Simulation summary

Crystal & Symmetry & Method & Remark & Heat of formation [eV/atom] \\
\hline
ZrHfCN & R3m, No. 160 & MACE-MPA-0 (machine-learned potential) & - & -1.43 \\
Ir2NiRhAl8 & C222, No. 21 & DFT-PBE & - & -0.60 \\
GdMn4In4Al4 & I4/mmm, No. 139 & PBE+U & - & -0.12 \\
MgCo6Ge6 & P6/mmm, No. 191 & PET-OMat-S (machine-learned potential) & - & -0.22 \\
PbSnAs2 & R3m, No. 160 & DFT-PBE & doubtful: it includes the strain energy of another functional's geometry & 0.02 \\
YSc4In2N7 & Cm & DFT-PBEsol & - & -1.38 \\
CeOSe & F-43m, No. 216 & SevenNet-0 (machine-learned potential) & - & -1.91 \\
PtCuAl4 & I422, No. 97 & DFT-r2SCAN & doubtful: it includes the strain energy of another functional's geometry & -0.46 \\